Computed values

Formula  Symmetry  Case  Functional  Result
CsNaPtAs₂  Cmcm  -  DFT (PBEsol)  K_0 26 GPa
four-layer hexagonal BaRuO₃  -  Bi dopant on a Ru site, 1-in-8 replacement  r2SCAN+rVV10  DOS within ~0.4 eV of E_F 0.585 states/eV per atom
Ru₂CoCuAl₄  -  (110)-cut slab, thickness ≈ 8 Å, Ni substituted for the outermost Al  DFT (PBEsol)  magnetization M 0.22 μB/atom
ordered InP₀.₂As₀.₈  Imm2  -  hybrid DFT (HSE06)  calculated band-gap energy 0.58 eV